Fe on Si's site in 8H-SiC (P63mc) was studied in r²SCAN, against HSE06's band edges, where its donor depth below Ec equals 1.70 eV, its acceptor ionization energy equals 1.51 eV and its deepest defect transition level, from the nearer of the VBM and CBM equals 1.15 eV.
Zr10ReSb5 (I422) was studied in r2SCAN, where its calculated VBM–CBM gap equals 0.0 eV.